Computed values

formula & case & theory & remark & result \\
\hline
N vacancy with added H near the interface of SiO$_{2}$ on the polar faces of GaN & 1.3 Å into the GaN from interface 1, the Ga face, (0001), of GaN against SiO2 & HSE06 & one site in one model; includes a wider rearrangement of the stack; its depth differs with its charge; this method missed its lab check & transition level above valence band of GaN (+2/0) 2.02 eV \\
an N vacancy with added 2 H near the interface of Si3N4 on the polar faces of GaN & 6.0 Å into the GaN from interface 2, the N face, (000-1), of GaN against Si3N4 & r2SCAN & one site in one model; its depth differs with its charge; the same calculation in HSE06 missed its lab check & transition level above valence band of GaN (+3/+1) 1.19 eV \\
interstitial H near the Al$_{2}$SiO$_{5}$/GaN(0001) interface & 0.3 Å into the GaN from interface 2, the N face, (000-1), of GaN against Al2SiO5, bonded to 1 N at charge +1, bonded to 1 Si at charge -1 & r2SCAN & one site in one model; a metastable level in HSE06; the H stays a proton, with its electrons on the stack's own atoms; the same calculation in HSE06 missed its lab check & transition level above valence band of GaN (0/-1) 1.80 eV \\
interstitial O near the Al$_{2}$O$_{3}$/GaN(0001) interface & 3.8 Å into the amorphous Al2O3 from interface 1, the Ga face, (0001), of GaN against Al2O3, bonded to 2 Al + 1 O at charge 0, bonded to 3 Al at charge -2 & HSE06 & one site in one model; this method missed its lab check & transition level above valence band of GaN (0/-2) 1.12 eV; transition level below conduction band of GaN (0/-2) 2.09 eV; transition level above valence band of amorphous Al2O3 (0/-2) 1.94 eV; transition level below conduction band of amorphous Al2O3 (0/-2) 3.50 eV \\
an Al vacancy near the interface of pseudomorphic Al0.5Ga0.5N on GaN(0001) & 6.0 Å into the Al0.5Ga0.5N from interface 2, the N face, (000-1), of GaN against Al0.5Ga0.5N, at a site bonded to 4 N & HISS & one site in one model; a metastable level in HSE06; the defect moves or rebonds away from this site; a broken-symmetry spin state; the same calculation in HSE06 missed its lab check & transition level above valence band of GaN (+2/+1) 0.35 eV \\